First-principles data

Compound  Case  Functional  Remark  Result
a Si dangling bond (backed by two Si and one O) near the interface of HfO2/nitrided SiO2 on Si(001)  0.4 Å into the Si from interface 4, the lower (001) face of Si against SiO2, Fermi level at the VBM of Si, against H2 molecules  HISS  one site in one model; not checked against measurements  formation energy from the H-passivated site (charge +1) 1.11 eV; formation energy from the H-passivated site (charge 0) 1.45 eV; formation energy from the H-passivated site (charge -1) 2.90 eV
O_3≡Si• defect near the SiO2/Si(001) interface (model 3)  3.6 Å inside amorphous SiO2 from interface 2, E_F set at E_V of Si, exchange with H2 molecules  r²SCAN  one site in one model; a lower electronic state wasn't relaxed; not checked against measurements  formation energy from the H-passivated site (charge -1) 3.34 eV
silicon dangling bond back-bonded to three carbon atoms near the interface of SiO2 with the (1-100) face of 4H-SiC  0.4 Å into the 4H-SiC from interface 2, Fermi level at the VBM of 4H-SiC, against H2 molecules  HSE  one site in one model; a nearby site is lower; a lower state of another sort isn't counted; not checked against measurements  formation energy from the H-passivated site (charge 0) 1.51 eV